| Crystal | Case | Theory | Remark | Height of Sb above the clean surface's top atoms [Å] | Displacement of Sb from the lattice site [Å] | Distance from Sb to the nearest Si [Å] | Bader charge of Sb [e] | Largest displacement of a host atom [Å] |
|---|---|---|---|---|---|---|---|---|
| substitutional Sb on the Ti site 1.0 Å below the Si-terminated C49-TiSi2(021) surface | a < c < b setting, Sb displaced off-site | rev-vdW-DF2 | the real surface would probably be partly covered by its own adatoms; metastable, as the impurity lies lower away from the site | 1.02 | 2.07 | 2.68 | 0.16 | 0.23 |